PBEsol predicts that α-In2Se3-type Al2Se2Te QL, atomic order Se-Al-Se-Al-Te (bottom first) (reversed polarity, variable cell, referenced to the polar form with the fourfold metal below) (remark: not checked against measurements; the gap closes away from the polar form, so it's sensitive to the k-mesh) has an energy relative to the polar form of 78.63 meV per 5-atom cell.

HSE06-D3(BJ)//r2SCAN+rVV10 with a ωB97M-V cluster correction gives the etch step (*O)3SiF + H2O(g) → (*O)2SiF(OH) + *OH (H2O breaking the Si-O back bond) on amorphous SiO2 with an areal fluorine density of 4.1 atoms/nm² (Si site with initial bond lengths Si-F 1.56 Å and Si-O 1.61, 1.62, 1.64 Å, breaking the 1.62 Å bond, 1.45 nm² cell) (remark: r2SCAN+rVV10 missed its lab check on barriers; one patch of a glass that a learned potential made; one site of one small amorphous model; the surface is metastable, as it has a lower form) an activation barrier (from the adsorbed state) of 1.24 eV, a transition-state energy (relative to the separated reactants) of 0.99 eV, a reverse barrier of 2.01 eV and an overall barrier (largest rise from any state to a later one) of 1.24 eV.

DD-r2SCAN gives vanadium on the titanium site in tetragonal TiSrO3 in I4/mcm (spin magnetic moments of 1 and 2 μB in charge states 0 and -1, respectively) (remark: depends on the cell's size; may include a distortion of the host itself) a mass-weighted displacement ΔQ between the charge states (0/-1) of 2.47 amu^½ Å and a largest displacement of an atom between the charge states (0/-1) of 0.22 Å.

rev-vdW-DF2 predicts that the reaction Ru(Me-amd)2(CO)2* → Ru(CH3NC(CH3)NCH2)(Me-amd)(CO)2* + H* on Ru(0001) precovered with 10.1 H per nm² (1.59 nm² cell, Me-amd: N,N'-dimethylacetamidinate) (remark: a stray imaginary mode, so a lower structure may lie near; the search may have missed a lower arrangement of the layer) has a zero-point correction to the forward barrier of -0.16 eV.

HSE06 predicts that an O vacancy with added N near the interface of amorphous Al2O3 on bixbyite In2O3(001) (2.4 Å into the bixbyite In2O3 from interface 1) (remark: one site in one model; includes a wider rearrangement of the stack; not checked against measurements) has a binding energy (positive if bound) relative to a free N atom (charge +2 before and after) of 1.40 eV.

r2SCAN+rVV10 gives the band of the rock of CH3 bonded to C (mixed with the skeletal bend at CH bonded to two C and N; skeletal bend at N bonded to two C and two Mo; the 6th highest in wavenumber of 8 such; one mode per cell) at the reacting site after the step SiH3(NiPr2) → SiH3* + NiPr2* on pristine Mo(110) (slab model with a cell area of 1.1 nm²) (remark: such values missed their lab check in r2SCAN+rVV10; the product may have lower forms) a harmonic wavenumber of 452 cm-1 and a harmonic wavenumber with D in place of H of 382 cm-1.

r2SCAN+rVV10 predicts that one Kr atom in a-Si:H with C_H = 10 at.% (simulation cell: H12Si108) (at one cell's bottleneck, in a ring of 11 Si atoms, centred 0.69 Å from the nearest atom of the undisturbed glass, closest contact Kr to H 2.38 Å, at the transition state) (remark: a learned potential made the glass) has a harmonic wavenumber of the guest with the glass held still (highest mode) of 190 cm-1 and a harmonic wavenumber of the guest with the glass held still (2nd highest mode) of 130 cm-1.

LAK on r2SCAN geometries predicts that a Ga atom (bonded to 4 O; 3.56 Å from the defect) at an O vacancy (charge +2; the missing O was bonded to 1 In and 2 Ga; nearest metals Ga at 1.9 Å, In at 2.0 Å, Ga at 2.2 Å, In at 2.9 Å and Ga at 3.6 Å) in In-Ga-Zn oxide (amorphous, 2:3:1 metal atomic ratio) (remark: such values missed their lab check; a learned potential made the glass; includes a lasting rearrangement of the glass) has a quadrupole coupling C_Q of ⁷¹Ga of -15.4 MHz.

ωB97M-V/C-PCM//B3LYP-D4 predicts that the aqueous MoO2(OH)-OMoO2OH + HF + H3O⁺ reaction (Mo–O cleavage, MoO3 cluster model) (route starting with metal binding of the new group, in 1 M pre-associated etchant with 3 extra explicit solvent waters) (remark: this method missed its lab check; rough, as its top isn't a saddle; the metal has fewer neighbors than in many solids, so may react far more easily than its film; the metal may hold too few waters; ωB97M-V's barriers on metals are below measured ones; forms with a further bridge, which can be much lower, were left out) has a Gibbs energy barrier at 25 °C (largest rise from the reactants or any minimum reached first) of 50.8 kJ/mol and a log10 of the Eyring rate per bond in s⁻¹ (25 °C, 1 mol/L of preassociated etchant) of 3.9.

ωB97M-V/C-PCM//B3LYP-D4 gives the aqueous cleavage of the Si-O bond of Si(CH(CH3)2)(OH)2-OSiH3 (a cluster model of a low-k film or a silane's monolayer) by water (helped by H3PO4) (associative attack at 1 molar etchant, with 3 more water molecules included explicitly) (remark: this method missed its lab check) a Gibbs energy of the product complex relative to the separated reactants (25 °C) of 36.1 kJ/mol.

rev-vdW-DF2 predicts that atomic N adsorbed on Ir(111) precovered with 3.1 acac per nm² (1.61 nm² cell, acac: acetylacetonate) (remark: the layer rearranges into a lower form than its reference; the search may have missed a lower arrangement of the layer) has a shortest bond from adsorbate N to surface Ir of 1.93 Å.

rev-vdW-DF2//r2SCAN+rVV10 predicts that the reaction OH* + phenol → OPh* + H2O (surface group's replacement) on hydroxylated hexagonal La2O3(0001), with 10.0 OH per nm² (1.20 nm² cell) (remark: not checked against measurements; the product isn't quite the equation's) has a reaction energy (from the separated reactants to the separated products) of -0.54 eV, a reaction energy (from the separated reactants to the adsorbed products, before desorption) of -1.15 eV and a desorption energy of the gaseous product of 0.61 eV.

PW6B95-D3(BJ)//ωB97X-D3(BJ) gives the reactant complex of the gas-phase protolysis ZnCl2 + (CH3)2NNH2 → Zn(CH3N(CH3)NH)Cl + HCl (singlet) (remark: not checked against measurements) an enthalpy at 298 K relative to the separated reactants of -101.8 kJ/mol.

r2SCAN+rVV10 on rev-vdW-DF2 geometries gives an ordered monolayer of the thiol C10H5F17S (R-SH → RS* + H*, R = 1H,1H,2H,2H-perfluorodecyl, H* on a surface anion) on rutile TiO2, clean (110) surface (remark: this kind of calculation missed its lab check; sensitive to the slab's thickness; at one density or more, protons moved, so the layer isn't quite the equation's product) a packing density with the lowest energy per molecule (out of 2.09, 2.61 and 3.49) of 2.09 molecules/nm².

r2SCAN+rVV10 predicts that Al_4 cluster on the clean TaC(100) surface (lowest-energy 3D or upright configuration) has a shortest Al-Al distance within the cluster of 2.56 Å, a shortest distance to a surface C atom of 2.00 Å, a net Bader charge on the cluster of 1.89 e, a net Hirshfeld spin moment on the cluster of 0.0 μB and an adhesion energy against the free cluster frozen in this shape (positive if bound) of 8.32 eV.

DD-RSH-CAM predicts that the point defect Pt_Al in AlGaSb2 in P-4m2 (alloy with ordered site occupancies) (remark: this charge state isn't settled) has a distance from the Pt atom to its nearest neighbour, Sb (charge +1) of 2.56 Å and a displacement of the Pt atom from the lattice site (charge +1) of 0.17 Å.

r²SCAN gives B_i at the C-terminated core of the 90° Shockley partial of a basal-plane dislocation in SiC in P63mc (4H polytype, Burgers vector 1/3⟨1-100⟩, line along ⟨11-20⟩, glide plane (0001), core structure: glide set, with the single-period reconstruction, one defect per 12.3 Å of line) (remark: not checked against measurements) a transition level above the bulk valence band (+1/-1, at the core) of 1.08 eV, a transition level above the bulk valence band (+3/+2, in the bulk) of 0.56 eV, a transition level above the bulk valence band (+2/+1, in the bulk) of 1.12 eV and a transition level above the bulk valence band (+1/-1, in the bulk) of 2.16 eV.

r2SCAN+rVV10 predicts that atomic N adsorbed on hydroxylated α-Al2O3(1-102), with 4.1 terminal OH and 4.1 bridging OH per nm² (coverage of 0.82 nm⁻²) (remark: at best metastable, as a reacted form is lower in r2SCAN+rVV10; a bond of the surface opens) has a net Bader charge on the adsorbate of -0.55 e, a vacuum level shift on adsorption of -0.06 eV and a magnitude of the adsorbate's Hirshfeld spin moment of 0.74 μB.

PBEsol ΔSCF on r2SCAN+rVV10 geometries gives a surface O atom (bonded to 2 Hf, and to Cl of the adsorbate; 0.2 Å below the adsorbate-free surface's top heavy atom) beside reacted ClF3 (split into ClF2 (on O) and F (on Hf)) on fluorinated (001)-oriented m-HfO2 slab with 7.6 bridge-bonded F atoms per nm² (surface coverage 0.95 nm⁻²) (remark: its lab check passed, but had no case like this; one of several forms of this termination; the surface is metastable, as it has a lower form; other products may be lower) a core-level O 1s binding energy (from the vacuum level of the adsorbate-free surface, calibrated to one measured line) of 537.09 eV and a core-level O 1s binding-energy shift (relative to the substrate's own line) of 0.57 eV.

ωB97M-V/C-PCM//B3LYP-D4 gives HF attack on the germanium model cluster Ge(GeH3)(OH)2-GeH3 with Ge–Ge bond rupture in aqueous solution (adduct-free direct alternative to the lowest reaction path identified, at 1 M etchant with 6 more explicit waters) (remark: this method missed its lab check; ωB97M-V's barriers for Ge and SiGe are far above those from measured etch rates) a Gibbs energy barrier at 25 °C (largest rise from the reactants or any minimum reached first) of 132.1 kJ/mol.

PBEsol on rescaled r2SCAN geometries gives a freestanding 0.62-nm-diameter nanowire oriented along the [100] direction of ZrAl3 in I4/mmm (D0_23, 7-atom axial repeat (Al5Zr2)) (remark: this method missed its lab check on elements' work functions) a work function of 3.97 eV.

r2SCAN with HSE06 band edges gives vanadium (V, which isn't a vacancy) on Mg's site in MgZn3Se4 in P-43m (an ordered alloy) (remark: a further charge may be stable; this method missed its lab check) a highest stable charge of 1 e and a lowest stable charge of 0.00 e.

HSE06 on r2SCAN geometries gives an O atom (bonded to 2 In and 2 Ga; 3.48 Å from the defect) at interstitial H (charge -1; as a hydroxyl; nearest metals Ga at 2.3 Å, Ga at 2.5 Å, Ga at 2.5 Å, Ga at 2.9 Å and In at 3.3 Å) in In-Ga-Zn oxide (amorphous, 1:4:1 metal atomic ratio) (remark: such values missed their lab check; a learned potential made the glass; metals trap two of the electrons, and in HSE06 such forms are almost never as stable as charge +1; includes a lasting rearrangement of the glass) a quadrupole coupling C_Q of ¹⁷O of 4.58 MHz.

HISS gives V_O–Cu_Zn in ZnO (spin magnetic moments of 1 and 0 μB in charge states +2 and +1, respectively) a mass-weighted displacement ΔQ between the charge states (+2/+1) of 2.38 amu^½ Å and a largest displacement of an atom between the charge states (+2/+1) of 0.22 Å.

rev-vdW-DF2 predicts that cyclo[CH2CH2CHCHCH] adsorbed on Al/Cu-terminated η2-CuAl(001) (axes b < c < a) has a net Bader charge on the adsorbate of -1.87 e, a work function change on adsorption (one adsorbate per 1.23 nm²) of 0.12 eV and a highest harmonic wavenumber of the adsorbate of 2960 cm-1.

r2SCAN with a full core hole predicts that the O atom (of those within 4 Å) whose 1s level changes most at an O vacancy (charge 0) in amorphous InGaZnO4 with a low mass density of 4.75 g cm⁻³ (remark: such values missed their lab check; a learned potential made the glass; some sites aren't minima in HSE06; some sites include a lasting rearrangement of the glass) has a shift of the onset of the O K-edge absorption (relative to the same atom without the defect, mean over the 5 sites where it's bonded to 2 In and 1 Ga) of -0.35 eV, a shift of the onset of the O K-edge absorption (relative to the same atom without the defect, mean over the 5 sites where it's bonded to 2 In and 1 Zn) of -0.39 eV, a shift of the onset of the O K-edge absorption (relative to the same atom without the defect, mean over the 6 sites where it's bonded to 1 In, 1 Ga and 1 Zn) of -0.56 eV, a shift of the centroid of the O K-edge absorption (relative to the same atom without the defect, mean over 32 sites) of -0.01 eV, a shift of the centroid of the O K-edge absorption (relative to the same atom without the defect, lowest of 32 sites) of -0.36 eV and a shift of the centroid of the O K-edge absorption (relative to the same atom without the defect, highest of 32 sites) of 0.40 eV.

HSE06 gives the point defect Pd_Sn in rutile SnO2 in P42/mnm (spin magnetic moments of 0 and 1 μB in charge states 0 and -1, respectively) a transition level above valence band (0/-1) of 2.80 eV and a transition level below conduction band (0/-1) of 0.06 eV.

ωB97X-D3(BJ) gives the gas-phase formation of WO(CH3S)Cl3 and HCl from WOCl4 and CH3SH by protonolysis a W-Cl distance (reacting bond in the first reactant) of 2.28 Å, a W-Cl Mayer bond order (reacting bond in the first reactant) of 1.10, a Hirshfeld charge on the W in the first reactant of 0.69 e, a H-S distance (reacting bond in the second reactant) of 1.34 Å and a H-S Mayer bond order (reacting bond in the second reactant) of 0.98.

r2SCAN+rVV10 gives a free-standing (110) film of 2 cation layers cut from tetragonal (P42/nmc) Hf0.5Zr0.5O2 (indexed on a 3.6 × 3.6 × 5.2 Å cell, Hf and Zr in alternate planes, in-plane lattice relaxed, with areas as cut, bare) (remark: not checked against measurements; the film left that phase as it relaxed, and what it became depends on the search) an excess energy per surface area (mean of both faces, relative to the crystal) of 0.969 J/m², an energy relative to the bulk monoclinic (P21/c) phase of 888.0 meV per cation and a magnitude of the difference between its faces' vacuum levels of 0.00 eV.

G0W0@ωB97X-D3(BJ)//ωB97X-D3(BJ) gives gaseous Ir(OAc)3 (name: tris(acetato)iridium) (remark: not checked against measurements) a binding energy of occupied level 19 (counted from the highest, with levels of like energy grouped) of 33.6 eV.

rev-vdW-DF2//r2SCAN+rVV10 gives the etch step F(g) → F (on its neighbour Si), with the surface's Si-Si parted (the first reaction of F• near the C-Si back bond of (*Si)2CF2; once the site has reacted with 1 F2; C in place of the reacting Si atom) on F-terminated Si(100)-(2×1), one F per dimer atom (in-plane supercell area: 1.18 nm2) (remark: r2SCAN+rVV10 missed its lab check on barriers; a barrierless path may exist; a lower path may exist; another bond may react more easily; its electronic state is in doubt; semilocal DFT tends to lower or remove radicals' barriers; the etchant has already bound at the start; the path was followed in a higher electronic state; the saddle covers only part of the step; the saddle may be that of another motion) a reverse barrier of 0.36 eV.

PBEsol on r2SCAN geometries predicts that Re on Si's site in RhSi in Pnma (remark: not checked against measurements) has a solution energy (against bulk Re and bulk Si) of 4.48 eV.